Within optB88-vdW//r2SCAN+rVV10, the reaction [C2H3O2]* + MoOF4 → F* + [C2H3O2]MoOF3 at a full inhibitor layer of acetic acid (bound by AcOH + OH* → C2H3O2* + H2O; 3.4 per nm²) on non-crystalline SiO2 with 4.1 surface OH groups per square nanometer (1.45 nm² cell) (remark: not checked against measurements; from a constrained structure, not a true saddle; one patch of a glass that a learned potential made; the slab has a lower form) is found to have a transition-state energy (relative to the separated reactants) of -0.46 eV and an activation barrier (from the adsorbed state) of 0.62 eV.